Calculated properties

According to hybrid DFT (HSE06), the complex formed by fluorine at the carbon position and aluminum at the silicon position in 4H-silicon carbide (4H polytype, charge +1, spin 1/2, on the hexagonal site of Si and the quasi-cubic site of C, about Cs symmetry, nucleus: Si with 4 C at 1.87 to 1.91 Å, 2.89 Å from the atom with the most spin, mean of 2 alike) (remark: this charge is never the stable one) has a Voronoi spin population of the atom of 0.015 electrons, an integrated s spin density inside the atomic PAW sphere of 0.003 electrons, an integrated p spin density inside the atomic PAW sphere of 0.002 electrons and an integrated d spin density inside the atomic PAW sphere of 0.003 electrons.
According to DFT (PBEsol), a monolayer of NbOI$_2$-type NbOFCl (Cl and F on alternate bridges, with the metals paired across Cl) (in a form with the metals paired across the other halogen, from a polar start, on its own relaxed lattice) (remark: not checked against measurements) has a relative energy (polar phase set to zero) of 542.25 meV per 8-atom cell.
According to r2SCAN+rVV10, the band of the In-O stretch of O bonded to In and Mo (one mode per cell) at the reacting site after the step MoO2Cl2 → MoO2Cl* + Cl* on bare InP(110) (in-plane cell area of 1.5 nm²) (remark: the product may have lower forms) has a mean bond distance of the stretching bonds of 2.410 Å, a bond-projected interatomic force constant in Cartesian coordinates of 0.0 eV/Å² and a participation of the named motion in the band of 64 %.
According to PBEsol on HSE06 geometries, Nb on Zr's site next to Y on Zr's site in monoclinic ZrO2 (P21/c) (charge -1, spin 1/2, about C1 symmetry, nucleus: O with 3 Zr at 2.12 to 2.29 Å and 1 Nb at 2.20 Å, 2.2 Å from the atom with the most spin) (remark: the sign means little, as η is near 1) has a ¹⁷O nuclear quadrupole coupling e²Qq/h of -1.21 MHz.
At the DFT (r2SCAN) level, Ge impurity in RuSi (ruthenium monosilicide) (Pm$\bar{3}$m) (element-rich limits at μ$_i$ = μ$_i$(pure element) or where a vacancy formation energy reaches zero, other compounds neglected) (remark: this method missed its lab check) shows an equilibrium activation energy Q for diffusion via Si vacancies in the Ru-rich limit, measured from its lowest-energy site of 1.83 eV and a Si-rich equilibrium activation enthalpy of diffusion via V_Si, with its most stable site as the zero of energy of 2.10 eV.
At the HISS level, O interstitial near the SiO$_2$/Si$_3$N$_4$ interface (d = 0.5 Å from interface 2 into a-SiO$_2$, bonding: 2 Si (q = +2), 2 Si (q = -2)) (remark: one site in one model; includes a wider rearrangement of the stack; the same calculation in HSE06 missed its lab check) shows a (+1/0) charge transition level above the a-Si$_3$N$_4$ VBM of 1.69 eV.
At the r2SCAN ΔSCF on HSE06 geometries level, an O atom (bonded to 2 Al at 1.79 to 1.98 Å and 1 Zr at 2.04 Å; 4.8 Å from the defect's centre; 0.2 Å into the amorphous Al2O3 from the interface) at an O vacancy (charge 0; 0.9 Å into the amorphous Al2O3 from the interface) in a stack of all-amorphous ZrO$_2$-on-Al$_2$O$_3$ stack (remark: atoms' shifts narrowly missed their lab check; one small model of the interface; includes a wider rearrangement of the stack; includes this model's interface dipole) shows an O 1s binding energy shift relative to the average inside the defect-free amorphous ZrO$_2$ of 0.35 eV.
According to r2SCAN on HSE06 geometries, selenium at the oxygen position in baddeleyite-type hafnia (charge -1, spin 1/2, on the O site with 3 Hf at a mean 2.08 Å, about C1 symmetry, nucleus: O with 3 Hf at 2.03 to 2.18 Å, 2.18 Å from the atom with the most spin) (remark: in a test radical the isotropic part was over 25% off the all-electron value) has a Fermi contact hyperfine coupling a$_{iso}$ of ¹⁷O of -6.51 MHz and an axial component of the ¹⁷O hyperfine tensor, (A∥ − A$_{iso}$)/2 of -2.07 MHz.
At the DFT (r2SCAN) level, the F-43m BAs host with sulfur incorporated at 1.56% of the arsenic lattice positions (5.7×10²⁰ cm⁻³) (periodically doped with neutral impurities, r2SCAN cell parameters from before doping, excluding SOC) (remark: not checked against measurements) shows a band velocity at E$_F$ normalised to the undoped value after correction for band folding by the dopant array of 0.95, a Bloch character of the unfolded band at the Fermi energy of 84 %, a fraction of the band's weight on sulfur at the Fermi surface of 5.7 % and a projected weight of the undoped band on the atom to be replaced, at the Fermi surface of 0.9 %.
At the HSE06 on r2SCAN geometries level, an O atom (bonded to 2 In and 1 Zn; 3.48 Å from the defect) at an O vacancy (charge 0; the missing O was bonded to 3 In and 1 Zn; nearest metals In at 1.6 Å, In at 2.1 Å, In at 2.4 Å, Zn at 2.7 Å and In at 3.7 Å) in amorphous In-Zn oxide (In:Zn = 2:1) (remark: such values missed their lab check; a learned potential made the glass; it may ionize in a larger cell) shows a C_Q (e²qQ/h) of ¹⁷O of 4.76 MHz.
At the PBEsol on HSE06 geometries level, the complex formed by zirconium at the lanthanum position and fluorine at the oxygen position in hexagonal lanthana (P$\bar{3}$m1) (charge +1, spin 1/2, on the O site with 6 La at a mean 2.73 Å, about C1 symmetry, nucleus: La with 6 O at 2.32 to 2.66 Å and 1 F at 2.76 Å, 4.08 Å from the atom with the most spin) (remark: hardly checked against measurements for such a metal; the isotropic part lacks core polarization) shows an A$_{iso}$(¹³⁹La) of 13.4 MHz and a ¹³⁹La dipolar hyperfine term A$_{dip}$ (A∥ = A$_{iso}$ + 2A_dip) of 0.81 MHz.
At the PBE0-D3(BJ)/SMD//B3LYP-D4 level, the aqueous cleavage of the Ge-N bond of GeF3-NH2 (a cluster model of the oxidised surface of a nitride of Ge) by HCl (3 further explicit waters, etchant at 1 mol/L, its parts already together, associative path) (remark: this method missed its lab check) shows a G$_{rel}$ of the reactant complex (RC) at 25 °C, with the infinitely separated reactants set to zero of 23.8 kJ/mol, a ΔG for forming the first intermediate, an adduct, from the separate reactants at 25 °C of -19.2 kJ/mol, a ΔG of the second intermediate vs. separated reactants (adduct, 25 °C) of -42.6 kJ/mol, a Gibbs energy of the third activated complex (Ge-O bond forming) minus the summed Gibbs energies of the individual reactants at 25 °C of -34.7 kJ/mol, a free energy of adduct intermediate IM3 with respect to the isolated reactants at 25 °C of -79.8 kJ/mol and a ΔG$_{TS4}$ relative to infinitely separated reactants (Ge-N broken, 3 H transferred), 25 °C of 4.3 kJ/mol.
According to optB88-vdW//rev-vdW-DF2, the reaction Ru(tmm)(CO)3* → Ru(tmm)(CO)2* + CO* on Al-terminated RuAl(100) precovered with 3.1 CH3CH(CH2)CH3 per nm² (1.61 nm² cell, tmm: trimethylenemethane) (remark: the same calculation in rev-vdW-DF2 missed its lab check on clean surfaces' barriers) has an energy barrier for the surface reaction from the adsorbed initial state of 0.60 eV and a TS energy shift, covered minus clean surface, gas-referenced of 0.48 eV.
At the hybrid DFT (HSE06) level, vanadium (V, which isn't a vacancy) on Ga's site in InGaZnO4 (P2/m) (Ga and Zn ordered in rows, charge 0, spin 1, about Cs symmetry, nucleus: O with 1 V at 1.89 Å, 2 Zn at 1.98 Å and 1 Ga at 2.15 Å, 1.89 Å from the atom with the most spin) shows an integrated p spin density inside the atomic PAW sphere of -0.007 electrons.
According to DFT (r2SCAN), brittle cleavage parallel to the (101) crystallographic plane of Bi$_2$O$_2$Se (bismuth oxyselenide) (I4/mmm) (anti-ThCr2Si2-type structure, cut between atomic planes 1.10 Å apart, with Bi outermost on both sides) has a broken-bond density of 35.8 per nm² and a constrained (uniaxial-strain) modulus M normal to the plane of 150 GPa.
According to ωB97M-V//ωB97X-D3(BJ), gaseous Mo(CO)5(thf)⁺ (cation of: pentacarbonyl(tetrahydrofuran)molybdenum) has a multiplicity of the most stable spin state of 2.